First-principles data

titanium tin platinum sulfide (TiSn₂PtS₈) [P2/m, monoclinic] by r²SCAN+D3(BJ)-ATM+SOC -> density of states within about 0.4 eV of the Fermi energy 0.163 states/eV per atom
Y₄CNO₂ [I4/mmm, tetragonal], neutral nitrogen self-interstitial, 32-atom cell, μi = μi(pure element) by r2SCAN meta-GGA -> defect formation enthalpy ΔHf -0.13 eV
zinc chromium aluminum selenide (Zn₂Cr₃AlSe₈) [R3̄m, rhombohedral], neutral missing selenium atom (next to 1 Al, 2 Cr and 1 Zn), 28-atom cell, μi = μi(pure element) by DFT (PBEsol) -> defect formation enthalpy ΔHf 3.17 eV
potassium thallium sulfide (KTlS) [P2₁/m, monoclinic], (100) face, 11.1 Å slab by DFT (PBEsol) -> E_vac − E_CBM 1.89 eV
Zr₃Ag intermetallic [Pm3̄n, cubic], cadmium dopant on a silver site, 1/8 substitution by DFT-LDA (remark: doubtful: it includes the strain energy of another functional's geometry) -> substitution energy -0.22 eV
beryllium zinc sulfide (BeZn₃S₄) [I4̄2m, tetragonal], (100) face, 10.5 Å slab by r2SCAN meta-GGA -> E_vac − E_CBM 4.91 eV
Ti6WAl5 [Cmmm], (010) surface, 12.3 Å film by r2SCAN meta-GGA -> work function 4.38 eV
C54 TiGe₂ by HSE12 -> computed VBM–CBM gap 0.00 eV [observed: band gap 0 eV (metallic, no gap)]
rock-salt SrS [Fm-3m], (110) surface, 4.2 Å film by MACE-MPA-0 (machine-learned potential) -> surface energy σ 0.67 J m⁻²
Cd₄Zn₂Se₅Te [P3m1, trigonal], phosphorus dopant on a selenium site (site 2 of 5), 1/15 substitution by HSE06 hybrid DFT -> substitution energy 2.37 eV
cesium thorium chloride (Cs₂ThCl₆) [Fm3̄m, cubic], rubidium dopant on a cesium site, 1/8 substitution by HSE06 hybrid DFT (remark: doubtful: it includes the strain energy of another functional's geometry) -> substitution energy 0.26 eV
cesium rubidium cadmium phosphide (CsRbCd₂P₂) [P3̄m1, trigonal], (112̄0) face, 8.8 Å slab by DFT (PBEsol) -> E_vac − E_CBM 2.47 eV
Ta5WRu4 [P4/mmm], (110) surface, 6.8 Å film by HSE06 hybrid DFT -> computed VBM–CBM gap 0.00 eV
scandium chromium aluminum sulfide (ScCr₂AlS₆) [R3, rhombohedral] by DD-RSH-CAM -> computed largest spacing between adjacent energy levels near the Fermi level 1.753 eV, computed ε(lowest unoccupied) − ε(highest occupied) 1.753 eV, maximum local spin moment 3.047 μ_B
Sr2Ni6Sn [C2/m] by optB86b-vdW -> density of states within about 0.4 eV of the Fermi energy 1.174 states/eV per atom
Ni2Cu [C2/c], (010) surface, 8.6 Å film by DFT (PBEsol) -> surface energy σ 2.15 J m⁻²
Ba5SrTa2N6 [Amm2] by r2SCAN meta-GGA -> heat of formation -1.03 eV atom⁻¹
InGa₄P₂Sb₃ [Cm, monoclinic], arsenic dopant on an antimony site (next to 2 Ga and 2 In), 1/9 substitution by HISS (remark: doubtful: the average over energy may be far from the value at the Fermi level itself, and can even change the other way) -> density of states within about 0.4 eV of the Fermi energy 0.002 states/eV per atom
geikielite (MgTiO₃), bismuth dopant on a titanium site, 1/8 substitution by HSE06 hybrid DFT -> computed largest spacing between adjacent energy levels near the Fermi level 2.014 eV, computed ε(lowest unoccupied) − ε(highest occupied) 1.191 eV, total spin moment per cell 1 μ_B, maximum local spin moment 0.173 μ_B [observed: undoped MgTiO3 (R-3): band gap 3.7 eV (298 K)]
HfZrCr₄ intermetallic [F4̄3m, cubic], vanadium dopant on a chromium site, 1/16 substitution by DFT-LDA -> density of states within about 0.4 eV of the Fermi energy 0.857 states/eV per atom
Pd2CoCuIn8 [I4/mmm] by DFT-LDA (remark: doubtful) -> E_mix (ref. PdCoIn₄ and PdCuIn₄, both P4/mmm) -7.682 meV per atom
cerium iridium aluminum hydride (CeIrAlH₂) [P6₃/mmc, hexagonal], nitrogen dopant on a hydrogen site, 1/12 substitution by DFT (PBEsol) (remark: doubtful) -> total spin moment per cell 2.439 μ_B
HfTa₃V₈ intermetallic [P3m1, trigonal], neutral missing tantalum atom (next to 1 Hf, 3 Ta and 12 V), 36-atom simulation cell by HSE06 hybrid DFT -> density of states within about 0.4 eV of the Fermi energy 0.803 states/eV per atom
hafnium sulfide (Hf₂S) [P6₃/mmc, hexagonal], (101̄1) face, 8.4 Å slab by r2SCAN meta-GGA -> avg. NN distance rNN 2.583 Å, height difference between the highest and lowest nuclei in the film 7.352 Å, smallest interatomic separation 2.547 Å
LaRuIn₅ intermetallic [P4/mmm, tetragonal], neutral lanthanum-on-indium antisite defect (11-fold site), 28-atom cell, μi = μi(pure element) by PET-OMat-S (machine-learned potential) -> defect formation enthalpy ΔHf -0.01 eV
PbGe₄Se₂Te₃ [Cm, monoclinic] by r2SCAN meta-GGA -> unit-cell edge length a 7.779 Å, unit cell dimension b 4.160 Å, lattice constant c 17.18 Å, crystallographic density Dx 6.241 g cm⁻³, avg. NN distance rNN 2.746 Å, avg. distance from Se to its 3 NNs 2.701 Å
iron cobalt silicide (FeCo₃Si₄) [R3, rhombohedral], arsenic dopant on a silicon site (next to 6 Co, 1 Fe and 6 Si), 1/16 substitution by DFT-LDA -> density of states within about 0.4 eV of the Fermi energy 0.678 states/eV per atom, total spin moment per cell 0.002 μ_B, maximum local spin moment 0.000 μ_B, spin polarization P close to the Fermi level -14.19 %
La3W2N6 [I4/mmm] by HSE06 hybrid DFT -> density of states within about 0.4 eV of the Fermi energy 0.265 states/eV per atom
TiTa2 [I4/mmm], (110) surface, 7.0 Å film by HSE06 hybrid DFT -> computed VBM–CBM gap 0.00 eV
Ag3TaSSe3 [R3m] by AM05 (remark: doubtful: it includes the strain energy of another functional's geometry) -> heat of formation -0.42 eV atom⁻¹
Ni₂In₃ intermetallic [P3̄m1, trigonal] by LDA (VWN) -> density of states within about 0.4 eV of the Fermi energy 0.352 states/eV per atom
sodium molybdenum fluoride (NaMoF₆) [Fm3̄m, cubic], (001) face, 8.4 Å slab by r2SCAN meta-GGA -> ionisation energy 6.03 eV